Task: estimate the r2SCAN meta-GGA result for a (1 1 3)-oriented Mg₄Mo₆O₁₅ surface in Fmm2 (remark: may be polar).
Answer: surface energy γ 1.6 J/m²

Task: estimate the r2SCAN meta-GGA result for the (110) surface of BaAgAl3 in I4mm.
Answer: electron work function 3.5 eV

Q: What does r2SCAN meta-GGA give for TiRu₂Zn₂ in I4/mmm?
A: The formation energy per atom is -0.3 eV/atom.

Q: What does r2SCAN meta-GGA give for LiCo3B2 in P6/mmm?
A: The volume per atom is 10 Å3/atom.

Task: estimate the r2SCAN meta-GGA result for Ba₃Sr₄O₇ in Immm.
Answer: magnetic moment 0.0 μB per atom

Q: What does HSEsol give for MgCdZnF₆ in P4₂nm?
A: The volume per atom is 12 Å3/atom.

Task: estimate the r²SCAN+D4 result for V₂W₃O₁₄ in R3̄m.
Answer: volume per atom 14 Å3/atom

Task: estimate the HSE06 hybrid DFT result for CaGdAlO₄ in I4mm.
Answer: theoretical smallest direct gap 4.98 eV
Experiment gives CaGdAlO4 (I4/mmm) a band gap of 4.5 eV (single crystal).